Simulation summary

Pd$_{5}$MgTe (space group P4/mmm, #123), iodine replacing tellurium, 1 in 4; HSE; substitution energy: 1.5 eV
MoW$_{2}$SnS$_{8}$ (space group Pmm2, #25), antimony replacing tungsten (site 1 of 2), 1 in 4; DFT-LDA; density of states within about 0.4 eV of the Fermi level: 0.325 states/eV per atom
SrCuAs (space group P-6m2), (11-20) surface, 8.3 Å film; vdW-DF2 (remark: doubtful: it includes the strain energy of another functional's geometry); surface energy: 0.7 J/m²
CuK$_{4}$RbSb$_{2}$ (space group R$\bar{3}$m, #166); SCAN+rVV10; calculated band gap: 1.2 eV
cinnabar-type HgSe (space group P3221), Bi substituting for Se, 1 in 12; MACE-MPA-0+D3(BJ) (machine-learned potential); substitution energy: 0.8 eV
RuSbS (space group P21); evGW@r2SCAN; calculated band gap: 1.5 eV
SnCl$_{2}$ (tin(II) chloride) (space group C2/m, #12), freestanding sheet, 1 layer; r2SCAN+rVV10; hole mass (harmonic mean over directions): 2.162 m_e
PdScY (space group P31m, #157), neutral scandium antisite on the yttrium site, 27-atom cell; r2SCAN+D3(BJ)-ATM; density of states within about 0.4 eV of the Fermi level: 0.998 states/eV per atom
LaAuN (space group P4/nmm), neutral N vacancy, 24-atom cell, from the pure elements; r²SCAN; formation energy: 0.8 eV
In$_{4}$CuIr (space group Fmmm, #69), neutral indium antisite on the iridium site, 24-atom cell; AM05; density of states within about 0.4 eV of the Fermi level: 0.449 states/eV per atom
Ga$_{3}$In$_{2}$P$_{4}$As (space group Imm2, #44), (100) surface plane, 6.0 Å film; MACE-MPA-0 (machine-learned potential); surface energy: 0.6 J/m²
BiPd$_{2}$Sr (space group R$\bar{3}$m, #166), neutral palladium interstitial, 32-atom cell; HISS; density of states within about 0.4 eV of the Fermi level: 0.323 states/eV per atom
Cr$_{2}$As (space group P4/nmm, #129), (100) surface plane, 5.2 Å film; MS0 (remark: doubtful); net magnetic moment: 1.5 μB per atom
Bi$_{3}$Sc$_{8}$AsTe$_{4}$ (space group R$\bar{3}$m, #166), chlorine replacing tellurium (site 1 of 2), 1 in 8; vdW-DF; density of states within about 0.4 eV of the Fermi level: 0.598 states/eV per atom
Rh$_{4}$Cr$_{3}$ (space group I4/mmm, #139), (100) surface plane, 6.6 Å film; r2SCAN+rVV10 (remark: doubtful); net magnetic moment: 0.6 μB per atom
Ru$_{2}$SrBaO$_{6}$ (space group I$\bar{4}$2m, #121), bismuth replacing ruthenium, 1 in 6; r2SCAN-L; density of states within about 0.4 eV of the Fermi level: 0.311 states/eV per atom; spin polarisation near the Fermi level: -47.87 %; net spin moment of the cell: 10.9 μB; largest spin moment on one atom: 1.774 μB
Zr6FeGa2 (space group P-62m); GAM; density of states within about 0.4 eV of the Fermi level: 1.140 states/eV per atom
Au$_{4}$PdSr (space group P$\bar{6}$m2, #187), neutral palladium antisite on the gold site (8-fold site), 36-atom cell; optB88-vdW (remark: doubtful); density of states within about 0.4 eV of the Fermi level: 0.250 states/eV per atom
CuMoO4-III (space group P-1), W substituting for Cu, 1 in 4; OFR2 (remark: not the ground state); density of states within about 0.4 eV of the Fermi level: 0.288 states/eV per atom; net spin moment of the cell: 0.001 μB; largest spin moment on one atom: 0.000 μB
MnLaSiN (space group P4/nmm, #129), vanadium replacing manganese, 1 in 8; r²SCAN (remark: doubtful); substitution energy: -0.3 eV
GaNbTiC (space group P$\bar{6}$m2, #187), silicon replacing carbon, 25% Si; N12; density of states within about 0.4 eV of the Fermi level: 0.492 states/eV per atom
Bi3Se4 (space group R-3m), Ge substituting for Bi (site 2 of 2), 1 in 12; r2SCAN+D3(BJ); lattice constant a: 4.242 Å; lattice constant c: 38.88 Å; mean distance from the doped site to its 6 nearest neighbours: 2.944 Å; change in volume per atom: -0.999 %
AlGeTe$_{3}$, neutral missing aluminum atom in a sheet, 40-atom cell; mBEEF; work function: 5.6 eV
kesterite copper zinc tin sulfide, beryllium replacing zinc, 1 in 4; SevenNet-0 (machine-learned potential); substitution energy: -0.4 eV
L12 Fe$_{3}$Ge, silver replacing iron, 1 in 24; MS-B86bl; density of states within about 0.4 eV of the Fermi level: 0.648 states/eV per atom; spin polarisation near the Fermi level: -22.28 %; net spin moment of the cell: 50.65 μB; largest spin moment on one atom: 2.321 μB
WNb$_{5}$C$_{3}$ (space group P3m1, #156), neutral carbon interstitial, 36-atom cell; SOGGA11; density of states within about 0.4 eV of the Fermi level: 0.383 states/eV per atom
Ni$_{2}$Pt (space group Cmcm, #63); HSE (remark: doubtful: it includes the strain energy of another functional's geometry); formation energy: -0.3 eV per atom
Ga$_{2}$GeO$_{5}$ (space group Pnnm, #58), carbon replacing gallium (5-fold site), 1 in 8; PBEsol+D3; calculated gap between filled and empty levels: 0.000 eV
In$_{3}$Se$_{2}$ (space group Fdd2, #43); DFT-LDA; density of states within about 0.2 eV of the Fermi level: 0.205 states/eV per atom
Pd$_{2}$Ge (space group P31m, #157); TM; density of states within about 0.4 eV of the Fermi level: 0.239 states/eV per atom
Ge$_{2}$Si$_{5}$C (space group I$\bar{4}$, #82); HSE; calculated band gap: 0.9 eV
Sb4SSeTe4 (space group Cm), freestanding sheet, 1 layer; SevenNet-l3i5 (machine-learned potential) (remark: doubtful: it includes the strain energy of another functional's geometry); formation energy: -0.1 eV per atom